Computed values

Task: estimate the DFT-r2SCAN result for polar orthorhombic (Pca21) HfO2 with Ce on 6.25% of the cation sites ((001) film at -1% biaxial strain, one quasi-random Hf30Ce2O64 cell, uniform polarization reversal with oxygen crossing the cation planes, through Pbcm) (remark: not checked against measurements).
Answer: energy barrier to polarisation reversal, ΔEb 171.4 meV per formula unit, energy of the polarization-reversed state with respect to the starting state, for a fixed dopant arrangement -0.1 meV per formula unit and Ps = ΔP/2 along the c axis 70.0 μC cm⁻²